Simulation summary

Compound; System; Method; Remark; Stable charge with the Fermi level at the VBM of Si0.75Ge0.25 [e]; Stable charge with the Fermi level at the CBM of Si0.75Ge0.25 [e]
S on Si's site with added H near the interface of pseudomorphic Si0.75Ge0.25 on Si(001); 3.3 angstroms inside the Si0.75Ge0.25 from interface 1; DFT-r2SCAN; "one site in one model; shallow levels aren't counted"; 1; 0.00